Computed values

Compound  Space group  Theory  Remark  Energy of formation [eV per atom]
HgBeZn2S2Se2  P2  r2SCAN  -  -0.74
AgHg2AlS4  I-42m  SCAN  doubtful: it includes the strain energy of another functional's geometry  -0.54